DFT results

## monoclinic Si7C in No. 6, P atom occupying a Si lattice site (site 5 of 7), 7.14% P-doped
GFN1-xTB (tight binding) results
density of states within about 0.4 eV of the Fermi level: 0.285 states/eV per atom

## tetragonal La5Ga4Al in No. 123
optB88-vdW results
remark: doubtful: it includes the strain energy of another functional's geometry
formation energy: -0.54 eV/atom

## cubic TiMnIrSn in No. 216, (110) facet, film thickness 6.5 Å
DFT-PBEsol results
remark: doubtful
surface energy: 1.77 J/m2

## hexagonal KTe (dipotassium ditelluride) in No. 194, (11-20) facet, film thickness 8.3 Å
N12 results
ionization energy: 3.49 eV

## tetragonal Sc2NiAl in No. 123, (110) facet, film thickness 9.1 Å
DFT-HSE06 results
calculated band gap: 0.00 eV

## trigonal HgZn5S3Te3 in No. 156
DFT-r2SCAN results
lattice constant a: 4.105 Å
lattice constant c: 20.51 Å

## Ruddlesden–Popper NaPrTiO4
LDA+U+SOC results
largest spin moment on one atom: 1.824 μB
largest orbital moment on one atom, in size: 3.007 μB

## monoclinic Pb5STe4 in No. 12, (010) facet, film thickness 4.5 Å
rev-vdW-DF2 results
ionization energy: 4.54 eV

## trigonal HfZrVS6 in No. 149
DFT (LDA) results
remark: doubtful: it includes the strain energy of another functional's geometry
formation energy: -1.45 eV/atom

## monoclinic Sn2GeSi2 in No. 12, (001) facet, d_slab = 11.5 Å, hydrogen termination
DFT-HSE06 results
ionization energy: 4.67 eV

## orthorhombic CeGaO3 (cerium gallate) in No. 62
optPBE-vdW results
largest spin moment on one atom: 0.976 μB

## In5As2Sb3 in Imm2
DFT-PBEsol results
remark: without LO-TO splitting
highest zone-center phonon frequency: 210 cm-1

## orthorhombic LaScNi10 in No. 47, neutral antisite La on the Ni sublattice (site 1 of 5), pure-element reservoirs, 24-atom supercell
DFT-HSE06 results
remark: doubtful: it includes the strain energy of another functional's geometry
formation energy: 2.12 eV

## monoclinic TeO3 (tellurium trioxide) in No. 12, 2D form, 3 layers thick
optB88-vdW results
calculated smallest direct gap: 2.905 eV

## 1T-tantalum disulfide, O atom occupying a S lattice site, 5.56% O-doped
r2SCAN+D3(BJ) results
remark: doubtful: the cells may differ in a second way, such as a distortion that only some of them made, so their differences needn't come from the stated change
lattice constant c: 5.967 Å
mean distance from the doped site to its 3 nearest neighbours: 2.096 Å
change in volume per atom: -0.400 %

## Sr2Pt3AgAl4 in P-4m2, neutral Al vacancy (site 2 of 3), 30-atom cell
DFT-HSE06 results
density of states within about 0.4 eV of the Fermi level: 0.421 states/eV per atom

## Bi4SnSiO10 in Cm
LAK results
remark: doubtful
mean electron effective mass: 0.63 m_e

## monoclinic ScGaO3 in No. 15, (001) facet, film thickness 5.3 Å
DFT-r2SCAN results
calculated smallest direct gap: 3.802 eV

## orthorhombic IrNi3Si2 in No. 26
TASK results
density of states within about 0.4 eV of the Fermi level: 0.266 states/eV per atom

## trigonal Zn5HgSe4Te2 in No. 157
DFT-PBEsol results
volume: 25.2 Å³/atom

## tetragonal CrBr2 (chromium(II) bromide) in No. 136, (001) facet, film thickness 3.7 Å
vdW-DF-cx results
largest spin moment on one atom: 4.003 μB

## tetragonal Pt2Pd3Cu in No. 123, (110) facet, film thickness 7.8 Å
DFT-HSE06 results
remark: doubtful: it includes the strain energy of another functional's geometry
surface energy: 1.62 J/m2

## monoclinic Ni3Pt5Pd6Al2 in No. 5
SevenNet-l3i5 (machine-learned potential) results
energy of mixing from Pt4Pd3Al and Ni4Pd3Al in the I4/mmm structure: -10.82 meV/atom

## trigonal Zr3IrGa5 in No. 157, neutral antisite Ir on the Zr sublattice, pure-element reservoirs, 27-atom supercell
optPBE-vdW results
remark: doubtful: it includes the strain energy of another functional's geometry
formation energy: 1.96 eV

## trigonal NaLiCuF6 in No. 149, (11-20) facet, film thickness 10.1 Å
DFT-r2SCAN results
mean distance to the nearest neighbour: 1.878 Å
distance between the film's outermost nuclei: 9.408 Å
shortest distance between two atoms: 1.748 Å

## Mg2ScCu in P4mm
vdW-DF-cx results
remark: doubtful: it includes the strain energy of another functional's geometry
formation energy: -0.09 eV/atom

## orthorhombic LiO3 (lithium ozonide) in No. 44, (010) facet, film thickness 12.4 Å
optB88-vdW results
remark: doubtful: it includes the strain energy of another functional's geometry
surface energy: 0.74 J/m2

## rhombohedral Sr3Ni3Ga4 in No. 160, (11-20) facet, film thickness 10.3 Å
DFT-PBEsol results
density of states within about 0.2 eV of the Fermi level: 0.734 states/eV per atom

## K4Ta3NbO12 in Im-3m, Zr substituting for Ta, 1 in 6
DFT-PBEsol results
calculated widest gap near the Fermi level: 2.057 eV
calculated gap between filled and empty levels: 0.000 eV

## IrCo7Ni2 in C2/m, (110) surface, 9.8 Å film
DFT-HSE06 results
remark: doubtful: it includes the strain energy of another functional's geometry
surface energy: 2.03 J/m2

## tetragonal MgAl2Se4 in No. 121
SCAN results
remark: doubtful: it includes the strain energy of another functional's geometry
formation energy: -1.12 eV/atom

## hexagonal Zr4SnC2Se in No. 187, (11-20) facet, film thickness 5.1 Å
PET-MAD-S 1.6 (machine-learned potential) results
surface energy: 2.07 J/m2